First-principles data

1. bare Cu(111), HfCl4 adsorbed on a full inhibitor layer of pivalic acid (bound by tBuCOOH → C5H9O2* + ½ H2; 3.4 per nm²), 1.48 nm² cell, gas at 10 Pa: transition-state theory on r²SCAN+rVV10 (remark: not checked against measurements; with estimated vibrations) log10 of the fractional coverage of physisorbed or chemisorbed intact molecules in equilibrium with the gas at 250 °C, not counting reactions -10.1
2. pre-reactive complex for gas-phase ligand exchange between Rh(CH2CHCH2)(CO)2 and AlH3 to form RhH(CO)2 and AlH2(CH2CHCH2), singlet spin state: ωB97M-V//ωB97X-D3(BJ) (remark: not checked against measurements) H(298 K) − ΣH(free reactants, 298 K) -67.0 kJ/mol
3. formation of SiCl(OH)2(GeH3) and GeH4 from HCl and Si(OH)2(GeH3)2 in aqueous solution, solutes in molecular (undissociated) form, 1 M in pure water, implicit solvation only: LC-ωPBE-D3(BJ)/SMD//B3LYP-D4 (remark: checked against only a few measurements) reaction free energy at 25 °C -97.6 kJ/mol
4. homogeneous gas-phase protolytic reaction between SiF4 and HI producing SiF3I and HF: ωB97X-D3(BJ) entropy of reaction at 298 K and 1 bar 11.5 J/(mol K), ZPE contribution to the enthalpy of reaction 4.5 kJ/mol
5. 2×2 Ga adatom structure of clean GaN(0001), reaction C3H8(g) → CH(CH3)2* + H* (dissociative adsorption; CH(CH3)2 goes to the Ga rest atom and H to the Ga adatom) at an adatom and the nearest rest atom (bare Ga and bare Ga), A = 1.05 nm² per surface cell: rev-vdW-DF2//r²SCAN+rVV10 (remark: r2SCAN+rVV10 missed its lab check on barriers) surface reaction barrier from the adsorbed reactant, E_act 1.50 eV, ΔETS with reactants at infinite separation as reference 1.21 eV, Ea,rev 1.42 eV, energetic span δE, max(Ej − Ei) with state j after state i 1.50 eV
6. the reaction Ir(acac)(CO)2* → Ir(CO)2* + acac* on Ir(111) precovered with 1.2 acac per nm², 1.61 nm² cell, acac: acetylacetonate: harmonic transition-state theory on optB88-vdW//rev-vdW-DF2 (remark: the same calculation in rev-vdW-DF2 missed its lab check on clean surfaces' barriers; the saddle has no imaginary mode on a rigid slab; DFT didn't follow the whole path; may be too fast, as any rise to the separated fragments isn't counted) log10(kf/s⁻¹) at 200 °C 0.9, log10(kf/s⁻¹) at 300 °C 2.8, log10(kf/s⁻¹) at 400 °C 4.2, log10 of the reactive sticking probability at 300 °C, assuming no blocking by the layer 0.0
7. CaZnPb in P63/mmc, r2SCAN structure: PBEsol + Boltzmann transport with a constant relaxation time (remark: the same calculation in r2SCAN missed its lab check on Hall coefficients for a constant mean free path; the mean Hall coefficient's sign depends on the scattering that is assumed; so anisotropic that a polycrystal's value can lie far from the mean) low-field ordinary Hall constant at 295 K for a field applied along the a direction (positive if hole-like) -1.47 ×10⁻¹⁰ m³/C, ordinary Hall coefficient R0 in the low-field limit (T = 295 K, H ∥ c, negative for electrons) 7.95 ×10⁻¹⁰ m³/C, 295 K ordinary Hall coeff. (low field, avg. over directions, − for electrons, + for holes) 1.67 ×10⁻¹⁰ m³/C
8. the second intermediate in the aqueous cleavage of the Si-N bond of Si(OH)3-NHSi(OH)3 (a cluster model of silicon nitride) by water, 3 further explicit waters, in pure water, associative path; at this point: adduct: B3LYP-D4/C-PCM interatomic distance r(Si-N) for the bond to the departing group 2.076 angstrom
9. ZrAl in Cmcm, no. 63, Zr-on-Al antisite: RPBE + dilute-defect thermodynamics with r²SCAN vibrations (remark: not checked against measurements) log₁₀ of the thermal-equilibrium defect concentration per lattice site at 400 °C at exact stoichiometry -8.8, base-10 logarithm of the equilibrium number of defects per lattice site at 400 °C in off-stoichiometric material with 0.2 at.% excess aluminum -14.9, base-10 logarithm of the equilibrium number of defects per lattice site at 400 °C in off-stoichiometric material with 0.2 at.% excess zirconium -2.7
10. gas-phase dissociative electron attachment e⁻ + EtPO3H2 → PO(OH)2 + C2H5⁻, parent molecule: ethylphosphonic acid: PBE0-D3(BJ)//ωB97X-D3(BJ) (remark: not checked against measurements) thermochemical threshold at 0 K 4.12 eV
11. gas-phase reaction GaCl2(NEt2) → GaCl2 + NEt2: a collision-limit estimate on CCSD(T)//PBE0-D3(BJ) (remark: not checked against measurements) log10 of the upper-bound first-order rate constant (s⁻¹) in the high-pressure limit at 200 °C -15.8, log10 of the upper-bound first-order rate constant (s⁻¹) in the high-pressure limit at 300 °C -9.6, log10 of the upper-bound first-order rate constant (s⁻¹) in the high-pressure limit at 400 °C -5.2
12. reaction Cu(hfac)2* → Cu(hfac)* + hfac* on Al-terminated θ-CuAl2(001) precovered with 15.9 Al per nm², 1.83 nm² cell, hfac: hexafluoroacetylacetonate: harmonic transition-state theory on rev-vdW-DF2 (remark: this method missed its lab check on clean surfaces' barriers; may be too fast, as any rise to the separated fragments isn't counted) log10 of the reaction probability per gas-surface collision at 300 °C 0.0
13. 4H-SiC in P63mc, no. 186, C-O pair (C_{i}–O_{i}), 4H polytype, charge +1, spin 1/2, about Cs symmetry, nucleus: O with 1 C at 1.46 Å and 2 Si at 1.67 to 1.74 Å, part of the defect, 2.18 Å from the atom with the most spin: hybrid DFT (HSE06) isotropic ¹⁷O hyperfine constant A_iso 2.40 MHz, anisotropic ¹⁷O hyperfine coupling constant b (A∥ = a + 2b) -0.39 MHz, ¹⁷O NQCC 7.27 MHz, quadrupolar asymmetry parameter ηQ 0.81, atomic spin population (Voronoi partitioning) 0.005 electrons, local p-channel spin population (PAW-sphere projection) -0.001 electrons
14. N-doped 180° (100) domain wall (N on the O site) in the polar orthorhombic Pca2_1 phase of HfO2, tetragonal mode in phase across the wall, in-register polar layers, -1 charge state, defect position (0.25, 0.75, 0.25) in nonpolar parent cell units, O site of coordination number 3, one defect every 51 Å² of wall, non-crossing wall motion (O within its cation tetrahedron): HSE06 on r²SCAN+rVV10 geometries (remark: not checked against measurements; the fixed cell favours places midway through a step; depends on the cell's width; uncorrected for its images' field, which can attract the wall) activation energy for the domain wall to step through the defect (easier direction) 0.234 eV, energy barrier for the domain wall to step through the defect in the harder direction 0.366 eV, overall activation energy for the domain wall to cross the defect, easier direction 0.410 eV, overall barrier to wall passage through the defect, higher-barrier direction 0.416 eV
15. Si(100)-(2×1):H with one H per dimer atom, etch step (*Si)2(*SiH)Si(CH3) + H2O(g) → (*Si)2Si(CH3)(OH) + *SiH2 (H2O breaking the Si-Si dimer bond), simulation cell of 1.18 nm²: r²SCAN+rVV10 out-of-plane dipole change per cell at the transition state (relative to the surface before reaction, positive outwards) 0.13 e Å, Hirshfeld (stockholder) charge of the reacting oxygen atom in the activated complex -0.15 e, Hirshfeld (stockholder) charge of the reacting hydrogen atom in the activated complex 0.09 e, change in outward dipole moment per cell from the initial surface to the adsorbed products 0.11 e Å
16. gaseous PFBr2, name: dibromofluorophosphine: ωB97M-V//ωB97X-D3(BJ) ionization energy without geometry relaxation 10.28 eV
17. PO* + * → O* + P* on Al-terminated Al3Ta(110), with * a surface site: RPBE//rev-vdW-DF2 (remark: the saddle is mainly another motion than the bond's breaking) activation energy from the adsorbed reactant 0.21 eV
18. lone Cu adatom on two epitaxial Mo monolayers strained to the in-plane lattice of the underlying Ta(110): RPBE (remark: the same calculation in r2SCAN+rVV10 missed its lab check on metal adatoms; the added element's arrangement is assumed) energy change on adsorbing an isolated atom on the surface (negative if bound) -2.862 eV
19. amorphous In-Ga-Zn oxide (In:Ga:Zn = 4:1:1), O atom (bonded to 3 In and 1 Ga; 3.41 Å from the defect) at interstitial H (charge -1; as H on metal; nearest metals In at 1.8 Å, In at 2.0 Å, In at 2.4 Å, In at 3.2 Å and In at 3.6 Å): LAK on r²SCAN geometries (remark: such values missed their lab check; a learned potential made the glass; the structure isn't a minimum in HSE06; usually not the lowest form at this charge; includes a lasting rearrangement of the glass) nuclear quadrupole coupling constant C_Q of ¹⁷O 1.87 MHz
20. La4C5Cl2 in C2/m, no. 12, r2SCAN-relaxed structure, b < c < a: DFT (r2SCAN) ⟨vF⟩ 4.57 ×10⁵ m/s
21. zincblende AlP in F-43m, no. 216, F substitutional on P, charge state 0, off-center F resembling a vacancy-interstitial pair, defect density 1e20 cm⁻³: PBEsol (partly with r²SCAN force constants) + T-matrix and Boltzmann transport (remark: the same calculation in r2SCAN missed its lab check) lattice thermal conductivity at 300 K with defect scattering from the mass difference only 78.4 W/mK, lattice thermal conductivity κL at 300 K including only the force-constant perturbation of the defect 33.9 W/mK
22. pair of neutral Cl and La atoms in vacuum, zero of energy at infinitely separated atoms, lowest electronic state obtained: scalar-relativistic r²SCAN (remark: not checked against measurements) pair interaction energy at an interatomic distance of 0.6 Å 942.9 eV, pair interaction energy at an interatomic distance of 0.7 Å 567.2 eV, pair interaction energy at an interatomic distance of 0.8 Å 366.9 eV, pair interaction energy at an interatomic distance of 0.9 Å 245.6 eV
23. the gas-phase reaction AlH2(NMe2) → AlH3 + MeN=CH2: PBE0-D3(BJ) imaginary frequency of the transition state (absolute value) 490 cm⁻¹, C-H distance of the breaking bond at the TS 1.873 angstrom, Al-N distance of the breaking bond at the TS 2.001 angstrom, Al-H distance of the forming bond at the TS 1.691 angstrom
24. amorphous Al2O3 with 7.2 OH per nm², reaction C4H10O3P* + H* → C4H10 + HO3P* at a full inhibitor layer of butylphosphonic acid (bound by BuPO3H2 + OH* → PC4H10O3* + H2O; 5.4 per nm²), 1.11 nm² cell: r²SCAN+rVV10 (remark: one patch of a glass that a learned potential made; other bonds change too; the slab has a lower form) net Bader charge of the reacting O atom at the TS -1.46 e, net Bader charge of the reacting H atom at the TS 0.60 e, net Bader charge of the reacting C atom at the TS -0.34 e, net Bader charge of the reacting P atom at the TS 3.68 e